Crystal  Space group  Functional  V/N [Å³/atom]
Ca6Sb3Br2Cl  P31m  DFT (PBEsol)  34
Ti4Rh5Ni  P4/mmm  DFT (PBEsol)  14